formula & symmetry & functional & remark & mixing energy relative to Si$_2$CGe and Si$_2$CSn in the I-42d structure [meV atom⁻¹] \\
\hline
ordered Si$_2$Sn$_{0.5}$Ge$_{0.5}$C & I-4 & DFT (PBE) & doubtful: it includes the strain energy of another functional's geometry & 24.53 \\